Simulation summary

Compound; Theory; Remark; Barrier to pass through the sheet from its deepest site [eV]
Al (single atom) / free-standing pristine 1L 1T-ZrS2; r2SCAN+rVV10; "not checked against measurements; may not be converged"; 2.96
lone titanium (Ti) atom on free-standing pristine monolayer 1H-MoS2, lattice stretched 4% in both in-plane directions; HSE06+rVV10 on r2SCAN+rVV10 geometries; "not checked against measurements; may not be converged; assumes that the spin changes freely"; 1.27